DFT results

formula, symmetry, method, formation energy [eV/atom]
Cu2NiO4, "C2/c, No. 15", r²SCAN+U+rVV10, -0.78
hcp xenon, -, rev-vdW-DF2, -0.16
Cu8P2S5, "Cm, No. 8", r2SCAN, -0.17
RbLiZnS2, I-4m2, r²SCAN+rVV10, -1.33